Al₂SbBi (I4̄2d, #122) by PBEsol => volume per atom 30.5 Å^3/atom